Compound	Space group	Method	Remark	Result
TiMnSe4	P2/m	optB88-vdW	-	largest atomic magnetic moment 2.72 Bohr magnetons; μ_0M 0.00 T; Fermi-level spin polarization magnitude 0.00 %; magnetic energy difference ΔE = E_other − E_FM (lowest-energy other order) -19 meV per magnetic atom
V2P3O10	P21/m	r²SCAN+rVV10	-	largest atomic magnetic moment 1.83 Bohr magnetons; μ_0M 0.00 T; magnetic energy difference ΔE = E_other − E_FM (lowest-energy other order) -7 meV per magnetic atom
V3SrO9	C2221	r2SCAN	the magnetic order is undecided	largest atomic magnetic moment 0.37 Bohr magnetons; μ_0M 0.05 T; magnetic energy difference ΔE = E_other − E_FM (lowest-energy other order) 0.0 meV per magnetic atom
IrTi20Ba7O36	P1	r²SCAN+U	the magnetic order is undecided	largest atomic magnetic moment 1.16 Bohr magnetons; μ_0M 0.01 T; magnetic energy difference ΔE = E_other − E_FM (lowest-energy other order) -45 meV per magnetic atom
double perovskite OsNiLa2O6	-	r2SCAN	-	largest atomic magnetic moment 1.58 Bohr magnetons; μ_0M 0.00 T; magnetic energy difference ΔE = E_other − E_FM (lowest-energy other order) -36 meV per magnetic atom
IrMn2	Cmmm	r2SCAN	-	largest atomic magnetic moment 3.68 Bohr magnetons; μ_0M 0.00 T; Fermi-level spin polarization magnitude 0.00 %; magnetic energy difference ΔE = E_other − E_FM (lowest-energy other order) -301 meV per magnetic atom
cubic antiperovskite PbCa3N	-	r2SCAN	-	largest atomic magnetic moment 0.20 Bohr magnetons; μ_0M 0.05 T; Fermi-level spin polarization magnitude 35 %
Sn8NiHg7Ag16Se8S24	Cm	r²SCAN+rVV10	-	largest atomic magnetic moment 1.33 Bohr magnetons; μ_0M 0.00 T; magnetic energy difference ΔE = E_other − E_FM (lowest-energy other order) -1 meV per magnetic atom
Mn2Pd5Cu	I4/mmm	r2SCAN	-	largest atomic magnetic moment 4.14 Bohr magnetons; μ_0M 0.93 T; Fermi-level spin polarization magnitude 31 %; magnetic energy difference ΔE = E_other − E_FM (lowest-energy other order) 8 meV per magnetic atom
Ca3Ni4CrS8O32	P-1	r²SCAN+U	the magnetic order is undecided	largest atomic magnetic moment 3.26 Bohr magnetons; μ_0M 0.08 T; magnetic energy difference ΔE = E_other − E_FM (lowest-energy other order) -2 meV per magnetic atom
NdVO3	Pnma	r²SCAN+U+rVV10	4f moments left out	largest atomic magnetic moment 1.47 Bohr magnetons; μ_0M 0.00 T; magnetic energy difference ΔE = E_other − E_FM (lowest-energy other order) -18 meV per magnetic atom
FeBe15S16	I-43m	r2SCAN	the magnetic order is undecided	largest atomic magnetic moment 3.23 Bohr magnetons; μ_0M 0.10 T